DFT results

According to SG4, a neutral vacant N site in Hf4BN3 (space group Pm-3m) (32-atom host supercell, chemical potentials taken from the elemental phases) has an energy of formation of 3.71 eV.
According to SOGGA11, a neutral N interstitial in SnIn4Ag3 (space group P3m1) (32-atom host supercell, chemical potentials taken from the elemental phases) (remark: doubtful: it includes the strain energy of another functional's geometry) has an energy of formation of 2.01 eV.